Calculated properties

Within DFT-HSE06, an O vacancy near the interface of amorphous Hf0.5Zr0.5O2 on amorphous SiO2 (0.3 Å into the amorphous Hf0.5Zr0.5O2 from interface 1) (remark: one site in one model; a metastable level; a lower structure may be missing; this method missed its lab check) is found to have an E<sub>t</sub> − E<sub>v</sub> (+2/+1), a-Hf<sub>0.5</sub>Zr<sub>0.5</sub>O<sub>2</sub> of 4.09 eV.